{"formula": "NbTiGeSi₃", "sg": "C2", "xc": "r²SCAN", "mean distance from the Nb site to its 10 nearest neighbours [Å]": 2.725}
{"formula": "HfTaNbSi₆", "sg": "P2", "xc": "r²SCAN", "mean distance from the Nb site to its 10 nearest neighbours [Å]": 2.724}